Computed values

Task: estimate the r2SCAN result for C-site P in the core of the 30° C-core Shockley partial in SiC [F-43m] (Burgers vector 1/6⟨112⟩, line along ⟨110⟩, glide plane (111), core structure: glide set, with its core atoms paired along the line, one defect per 12.3 Å of line).
Answer: nearest-neighbor distance of P in bulk, q = +1 2.15 angstrom and Löwdin charge of P in the bulk, charge state +1 -0.09 e